Simulation summary

Compound	Symmetry	Case	Theory	ΔEf [eV]
In3AgP2Se2	#115	neutral selenium vacancy, selenium chemical potential at its upper limit	r2SCAN+rVV10	2.16